tetragonal CaInN [P4/nmm], (1 1 0) facet, 10.2 Å thick film
functional: r²SCAN
γ_surf: 0.49 J/m^2

monoclinic InSc3O6 [Cm]
functional: r²SCAN
mh* (harmonic average over directions): 2.706 m0

rhombohedral KNa2AsI6 [R3], V_K^{0} center, 40-atom host supercell
functional: r²SCAN
average outward displacement of the defect's nearest neighbors: -0.144 Å
greatest distance moved by any host atom: 0.255 Å

tetragonal Ir3InAl2 [P4/mmm]
functional: WC
calculated bandgap energy: 0.00 eV

CaZnAl [C2/m]
functional: r²SCAN
mean density of states in a window of roughly ±0.4 eV centred on EF: 0.430 states/eV per atom

Sr3Ca15Bi2Te16 [P1], close pair
functional: HSE06
calculated largest energy gap near the Fermi level: 1.220 eV
calculated energy of the lowest unoccupied state relative to the highest occupied state: 1.220 eV

tetragonal TaMoN [P4/nmm], (1 1 0) facet, 4.3 Å thick film
functional: HSE12s
vacuum work function: 3.77 eV

tetragonal Zr2Pd9Al [P4/mmm], Al_Pd^{0} center (site 3 of 4), 24-atom supercell, referenced to the pure elements
functional: PBEsol
E_f: 0.98 eV

rhombohedral MnPdS2 [R-3m]
functional: HSE06
calculated bandgap energy: 0.00 eV

TlCdInBr6, (11-20) slab, ~10 Å thick, outermost Br replaced by I
functional: HSE06
E_vac − E_CBM: 3.69 eV

cubic SrGeF6 [Fm-3m], (1 1 0) facet, 5.9 Å thick film
functional: r²SCAN
E_vac − E_CBM: 2.45 eV

cubic RhNiAuIn [F-43m], Au_Ni^{0} center, 32-atom supercell, referenced to the pure elements
functional: r²SCAN
E_f: 0.11 eV

tetragonal Pd2Te [I4/mmm], (0 0 1) facet, 12.3 Å thick film
functional: r2SCAN+rVV10
γ_surf: 1.45 J/m^2

orthorhombic Cs2AgVS4 [Fddd]
functional: HSE06
calculated bandgap energy: 2.46 eV

triclinic ordered V2Al0.5Ga2.5 [P1]
functional: r²SCAN
mean density of states in a window of roughly ±0.4 eV centred on EF: 0.430 states/eV per atom
ΔH_mix relative to V2Al3 (C2/m) and V2Ga3 (C2/m): -4.144 meV/atom

monoclinic TiTaO4 [P2/c]
functional: r2SCAN+D3(BJ)-ATM
mean density of states in a window of roughly ±0.4 eV centred on EF: 0.279 states/eV per atom
electron spin polarization in an energy window around EF: 93.99 %
largest on-site spin moment: 0.710 μ_B

trigonal HfP2O6Cl2 [P-3m1]
functional: vdW-DF-C09
remark: doubtful: it relaxed to a cell whose proportions differ from the given one's by over 8%
mh* (harmonic average over directions): 3.073 m0

Pd3Al [I4/mcm], (101) surface, 4.4 Å film
functional: r²SCAN
γ_surf: 1.55 J/m^2

monoclinic ordered MgGeSeS0.5Te1.5 [Cm]
functional: r²SCAN
remark: doubtful: the cell and its end members may not have kept one structure
ΔH_mix relative to Mg2Ge2Se3Te3 (Cm) and Mg2Ge2S3Te3 (Cm): -4.752 meV/atom

triclinic Cu4CoSnSiS7 [P1]
functional: HSE06
remark: not the ground state
ΔHf: -0.59 eV atom⁻¹

V3Ni [Pm-3n], Sb substituting for Ni, 25% Sb
functional: rev-vdW-DF2
mean density of states in a window of roughly ±0.4 eV centred on EF: 1.413 states/eV per atom

rhombohedral Ni3C, S_C center, substituted fraction x = 1/8
functional: r2SCAN+rVV10
mean density of states in a window of roughly ±0.4 eV centred on EF: 0.572 states/eV per atom

tetragonal Pd3CuIn2 [P4/mmm], (1 1 0) facet, 6.9 Å thick film
functional: r2SCAN+SOC
vacuum work function: 4.63 eV

tetragonal NbRu2Cu [P4/mmm], Au_Ru center, substituted fraction x = 1/16
functional: PBEsol
substitutional energy: -0.26 eV

L21 TiMn2Al, Mn_Ti^{0} center, 32-atom host supercell
functional: r²SCAN
remark: doubtful: the run may have ended in a false, metastable or unconverged electronic or spin state
mean density of states in a window of roughly ±0.4 eV centred on EF: 0.663 states/eV per atom
electron spin polarization in an energy window around EF: -5.64 %
total magnetization of the cell: 31.27 μ_B
largest on-site spin moment: 2.755 μ_B

Ti3Ga, (111) slab, ~9 Å thick, outermost Ga replaced by Au
functional: WC
net magnetization: 0.12 Bohr magnetons per atom

SrRhGa3 [I4mm], (100) surface, 10.8 Å film
functional: HSEsol
calculated bandgap energy: 0.00 eV

triclinic AgSe2O5 [P-1], Cu_Ag center, substituted fraction x = 1/4
functional: HSE06+D3(BJ)
calculated energy of the lowest unoccupied state relative to the highest occupied state: 1.662 eV
total magnetization of the cell: 0.000 μ_B
largest on-site spin moment: 0.739 μ_B

monoclinic HfZr5N5 [C2/m], (1 0 0) facet, 4.8 Å thick film
functional: PET-OMat-S (machine-learned potential)
γ_surf: 2.67 J/m^2

triclinic Ir4Pt4CuNi5 [P-1]
functional: HSE06
net magnetization: 0.58 Bohr magnetons per atom

SrNiIn4 [Cmcm], (110) surface, 4.3 Å film
functional: PBEsol
vacuum work function: 3.68 eV

tetragonal MgMo4Ir5 [P4/mmm], (1 1 0) facet, 3.9 Å thick film
functional: HSE03
mean density of states in a window of roughly ±0.2 eV centred on EF: 0.766 states/eV per atom